Task: estimate the HSE06 result for CaAuZn2Ge (I4mm).
Answer: formation energy -0.47 eV per atom

Task: estimate the optB88-vdW result for Ge3Sn3C2 (R3m) (remark: doubtful: it includes the strain energy of another functional's geometry).
Answer: formation energy 0.46 eV per atom

Task: estimate the r2SCAN result for Ba4Hf3PbO12 (P4/mmm).
Answer: formation energy -3.21 eV per atom

Q: What does LDA give for NaCa4B3N6 (Im-3m)?
A: The formation energy is -1.53 eV per atom.

Q: What does r2SCAN give for In2Ga3Sb5 (Imm2)?
A: The formation energy is -0.22 eV per atom.

Task: estimate the optB88-vdW result for Zr4Se3S5 (Cm) (remark: doubtful: it includes the strain energy of another functional's geometry).
Answer: formation energy -1.63 eV per atom

Q: What does r²SCAN+D3(BJ) give for Sc2ZnHfO6 (R3)?
A: The formation energy is -3.36 eV per atom.

Task: estimate the PBEsol+D3 result for AgSCO3F3 (R-3) (remark: doubtful: it includes the strain energy of another functional's geometry).
Answer: formation energy -1.28 eV per atom

Task: estimate the HSE06 result for Ba2Cd2Au4ZnHg (C222).
Answer: formation energy -0.49 eV per atom

Q: What does HSE06 give for InScB2N4 (I-42m) (remark: doubtful: it includes the strain energy of another functional's geometry)?
A: The formation energy is -0.40 eV per atom.

Q: What does MACE-MPA-0 (machine-learned potential) give for CaCu2SiS4 (I-42m)?
A: The formation energy is -0.86 eV per atom.

Q: What does r2SCAN give for CsZnAlF6 (P312)?
A: The formation energy is -3.29 eV per atom.

Task: estimate the LDA result for GaAl4BAs6 (Cm) (remark: doubtful: it includes the strain energy of another functional's geometry).
Answer: formation energy -0.29 eV per atom

Task: estimate the PBEsol result for SnV2O6 (C2/c).
Answer: formation energy -2.13 eV per atom

Q: What does r²SCAN+SOC give for Ga3AlAsSb3 (P3m1)?
A: The formation energy is -0.26 eV per atom.

Q: What does AM05 give for Ga4BSb5 (I-4m2) (remark: doubtful: it includes the strain energy of another functional's geometry)?
A: The formation energy is 0.06 eV per atom.

Task: estimate the HSE06 result for NbCo4Al (F-43m).
Answer: formation energy 0.28 eV per atom

Q: What does r²SCAN+D3(BJ)-ATM give for Al2HfO5 (C2/c) (remark: doubtful: it includes the strain energy of another functional's geometry)?
A: The formation energy is -3.40 eV per atom.

Q: What does PET-MAD-S 1.6+D3(BJ) (machine-learned potential) give for Li5PS (P4/mmm)?
A: The formation energy is -1.12 eV per atom.

Task: estimate the PBEsol result for Rb2BaThTe4 (P2/m).
Answer: formation energy -1.33 eV per atom

Q: What does r2SCAN give for Y2PtAg (P4/mmm)?
A: The formation energy is -0.84 eV per atom.

Task: estimate the HSE06 result for Mo4Ir3Pt (Cmm2).
Answer: formation energy -0.37 eV per atom

Task: estimate the PET-OMAD-S (machine-learned potential) result for CuAl2-type In2Cu.
Answer: formation energy -0.01 eV per atom

Q: What does PBEsol give for HfRuAl2 (F-43m)?
A: The formation energy is -0.49 eV per atom.

Task: estimate the r2SCAN result for Sr2Ca2Mg2AsP3 (Cm).
Answer: formation energy -1.28 eV per atom

Task: estimate the mBEEF result for Sr2LaNbO6 (R-3).
Answer: formation energy -3.32 eV per atom

Q: What does RPA@r²SCAN give for Ag2Al (Cmmm)?
A: The formation energy is -0.03 eV per atom.

Q: What does LDA give for RbSnP (R3m)?
A: The formation energy is -0.41 eV per atom.

Q: What does PBEsol give for TiPdCuGa (F-43m)?
A: The formation energy is -0.49 eV per atom.

Task: estimate the optPBE-vdW result for HfPb2GeO8 (Cmm2).
Answer: formation energy -1.84 eV per atom

Task: estimate the optB88-vdW result for TiTa2W3 (Cmm2).
Answer: formation energy -0.01 eV per atom

Q: What does r²SCAN-L give for LaYNi8Ge2 (Immm) (remark: doubtful: it includes the strain energy of another functional's geometry)?
A: The formation energy is -0.46 eV per atom.